Computed values

Calculations on a (001)-oriented surface of Sc4Pd3Zn (P4/mmm) (Zn-terminated, with Sc beneath and, on the other side, Sc-terminated, with Pd, Sc, Pd, Sc and Pd beneath) with r2SCAN yield a mean specific surface energy of 1.62 J/m^2 and a tensile surface stress averaged over both faces and all in-plane directions of 1.6 N/m.